Computed values

yttrium indium boride (Y3InB) (space group Pm-3m) was studied in r2SCAN, where its absorptive part of the interband relative permittivity at 3 eV equals 14 and its absorptive part of the interband relative permittivity at 5 eV equals 6.4.

Within r2SCAN, intermetallic Sc3TiRu4 (space group P4/mmm) is found to have an absorptive part of the interband relative permittivity at 0.5 eV of 39, an absorptive part of the interband relative permittivity at 0.75 eV of 17, an absorptive part of the interband relative permittivity at 1 eV of 5.5, an absorptive part of the interband relative permittivity at 1.25 eV of 3.5, an absorptive part of the interband relative permittivity at 1.5 eV of 6.9 and an absorptive part of the interband relative permittivity at 2 eV of 17.

Within r2SCAN, Y2IrAuGa4 (space group Amm2) is found to have an absorptive part of the interband relative permittivity at 0.5 eV of 40, an absorptive part of the interband relative permittivity at 0.75 eV of 25, an absorptive part of the interband relative permittivity at 1 eV of 21, an absorptive part of the interband relative permittivity at 1.25 eV of 21, an absorptive part of the interband relative permittivity at 1.5 eV of 27 and an absorptive part of the interband relative permittivity at 2 eV of 22.

intermetallic Sc2RhPd (space group P4/mmm) was studied in r2SCAN, where its absorptive part of the interband relative permittivity at 0.5 eV equals 59, its absorptive part of the interband relative permittivity at 0.75 eV equals 41, its absorptive part of the interband relative permittivity at 1 eV equals 21, its absorptive part of the interband relative permittivity at 1.25 eV equals 13, its absorptive part of the interband relative permittivity at 1.5 eV equals 9.6 and its absorptive part of the interband relative permittivity at 2 eV equals 9.1.

Within r2SCAN, Mn2FeCo (space group F-43m) is found to have an absorptive part of the interband relative permittivity at 3 eV of 21 and an absorptive part of the interband relative permittivity at 5 eV of 7.2.

Within r2SCAN, lanthanum cobalt iridium nitride (La2CoIrN) (space group P4/mmm) is found to have an absorptive part of the interband relative permittivity at 3 eV of 11 and an absorptive part of the interband relative permittivity at 5 eV of 7.9.

Within r2SCAN, V5P3 (space group P63/mcm) is found to have an absorptive part of the interband relative permittivity at 0.5 eV of 90, an absorptive part of the interband relative permittivity at 0.75 eV of 65, an absorptive part of the interband relative permittivity at 1 eV of 51, an absorptive part of the interband relative permittivity at 1.25 eV of 35, an absorptive part of the interband relative permittivity at 1.5 eV of 30 and an absorptive part of the interband relative permittivity at 2 eV of 26.

titanium aluminum nitride (Ti3AlN) (space group C2/m) was studied in r2SCAN, where its absorptive part of the interband relative permittivity at 3 eV equals 14 and its absorptive part of the interband relative permittivity at 5 eV equals 7.9.